{"formula": "ScCo4Ru", "sg": "F-43m, #216", "xc": "DFT (r2SCAN)", "average Bader volume of Sc [Å³]": 9.7, "average Bader volume of Co [Å³]": 12.2, "average Bader volume of Ru [Å³]": 18.1}
{"formula": "C15H15BrO3", "sg": "P21", "xc": "r2SCAN+rVV10", "average Bader volume of C [Å³]": 9.6, "average Bader volume of H [Å³]": 6.6, "average Bader volume of O [Å³]": 15.4, "average Bader volume of Br [Å³]": 33.0}
{"formula": "Zr2TiNiPd3As4", "sg": "Pm, #6", "xc": "DFT (r2SCAN)", "average Bader volume of Zr [Å³]": 13.8, "average Bader volume of Ti [Å³]": 11.1, "average Bader volume of Ni [Å³]": 13.5, "average Bader volume of Pd [Å³]": 18.4, "average Bader volume of As [Å³]": 20.9}
{"formula": "ScCrIr2Sb2", "sg": "Pmn21", "xc": "DFT (r2SCAN)", "average Bader volume of Sc [Å³]": 10.8, "average Bader volume of Cr [Å³]": 12.1, "average Bader volume of Ir [Å³]": 24.8, "average Bader volume of Sb [Å³]": 23.2}
{"formula": "Pd8Pt2Sn", "sg": "C2/m", "xc": "DFT (r2SCAN)", "average Bader volume of Pd [Å³]": 15.0, "average Bader volume of Pt [Å³]": 16.9, "average Bader volume of Sn [Å³]": 14.7}
{"formula": "Ba2Ag3In4Ge", "sg": "P-4m2, #115", "xc": "DFT (r2SCAN)", "average Bader volume of Ba [Å³]": 28.4, "average Bader volume of Ag [Å³]": 26.3, "average Bader volume of In [Å³]": 26.3, "average Bader volume of Ge [Å³]": 27.0}
{"formula": "La2Ru2Ga2B", "sg": "C2/m, #12", "xc": "DFT (r2SCAN)", "average Bader volume of La [Å³]": 22.5, "average Bader volume of Ru [Å³]": 21.7, "average Bader volume of Ga [Å³]": 19.4, "average Bader volume of B [Å³]": 12.3}
{"formula": "Na2Ba2SrAl4F20", "sg": "P2_1/c, #14", "xc": "DFT (r2SCAN)", "average Bader volume of Na [Å³]": 8.0, "average Bader volume of Ba [Å³]": 22.9, "average Bader volume of Sr [Å³]": 17.3, "average Bader volume of Al [Å³]": 3.0, "average Bader volume of F [Å³]": 14.0}
{"formula": "AgFeCr4Se8", "sg": "F-43m, #216", "xc": "DFT (r2SCAN)", "average Bader volume of Ag [Å³]": 22.0, "average Bader volume of Fe [Å³]": 14.3, "average Bader volume of Cr [Å³]": 10.8, "average Bader volume of Se [Å³]": 27.3}
{"formula": "Y3Mg3PdAg2", "sg": "P-62m", "xc": "DFT (r2SCAN)", "average Bader volume of Y [Å³]": 18.3, "average Bader volume of Mg [Å³]": 9.0, "average Bader volume of Pd [Å³]": 44.7, "average Bader volume of Ag [Å³]": 40.0}
{"formula": "Ba4GaAl3", "sg": "Pmm2, #25", "xc": "DFT (r2SCAN)", "average Bader volume of Ba [Å³]": 34.8, "average Bader volume of Ga [Å³]": 42.2, "average Bader volume of Al [Å³]": 38.8}
{"formula": "Sr3ZnGe2", "sg": "Pnma, #62", "xc": "DFT (r2SCAN)", "average Bader volume of Sr [Å³]": 22.7, "average Bader volume of Zn [Å³]": 23.5, "average Bader volume of Ge [Å³]": 43.7}